Simulation summary

Calculations on Al2B2P3As in P3m1 (+3% shear strain between [0001] and [11-20]) with GGA-PBEsol yield a lowest zone-centre optic mode frequency (negative when imaginary) of 56.55 cm^-1.
Calculations on BaNaAs in P-6m2, hexagonal with PET-OMAD-S (machine-learned potential) yield a lowest zone-centre optic mode frequency (negative when imaginary) of 21.65 cm^-1.
With HSE, we obtain for hexagonal zirconium monoxide (+5.4% shear strain between [0001] and [1-100]) a lowest zone-centre optic mode frequency (negative when imaginary) of 191.8 cm^-1.
With PET-OMAD-S (machine-learned potential), we obtain for CaSc2Se4 in I422 a lowest zone-centre optic mode frequency (negative when imaginary) of -25.08 cm^-1.
Calculations on Ru4ZrMg in F-43m, cubic with MACE-MPA-0 (machine-learned potential) yield a lowest zone-centre optic mode frequency (negative when imaginary) of -61.93 cm^-1.
With r²SCAN, we obtain for Zn4Cd3Se7 in R3m, rhombohedral (+1% biaxial strain in the (0001) plane) a lowest zone-centre optic mode frequency (negative when imaginary) of 21.55 cm^-1.
With GGA-PBEsol, we obtain for TlNaTe2 in P-4m2, tetragonal a lowest zone-centre optic mode frequency (negative when imaginary) of 14.14 cm^-1.
Calculations on AlP (aluminum phosphide) in P4_2/mnm, tetragonal with GGA-PBEsol yield a lowest zone-centre optic mode frequency (negative when imaginary) of 40.84 cm^-1, a lattice thermal conductivity (κ_xx + κ_yy + κ_zz)/3 at room temperature of 37.80 W m-1 K-1, an in-plane (⊥ c) lattice thermal conductivity at room temperature of 32.79 W m-1 K-1, a c-axis lattice thermal conductivity at room temperature of 47.83 W m-1 K-1 and an isotopically pure lattice thermal conductivity κ_pure at room temperature, averaged over x, y and z of 37.80 W m-1 K-1. Experimentally, AlP (zincblende, F-43m) has a thermal conductivity of 90 W/(m K) (298 K) and a thermal conductivity of 0.9 W/(cm K).
With PET-MAD-S 1.6+D3(BJ) (machine-learned potential), we obtain for LaH2I in P-3m1, trigonal (+3.6% shear strain between [11-20] and [0001]) a lowest zone-centre optic mode frequency (negative when imaginary) of 32.71 cm^-1.
With GGA-PBEsol, we obtain for Ac3KCs2Te6 in C2/m, monoclinic a lowest zone-centre optic mode frequency (negative when imaginary) of 41.10 cm^-1, a direction-averaged optical dielectric constant of 5.868 and an isotropically averaged refractive index n(λ → ∞) of 2.422.
With GGA-PBEsol, we obtain for GaAuAg2F6 in C2/m, monoclinic a lowest zone-centre optic mode frequency (negative when imaginary) of 60.74 cm^-1.
With GFN1-xTB (tight binding), we obtain for 3R-MoS2 in R3m (+2.4% shear strain between [1-100] and [0001]) (remark: doubtful: it relaxed to a cell whose proportions differ from the given one's by over 8%) a lowest zone-centre optic mode frequency (negative when imaginary) of 239.8 cm^-1.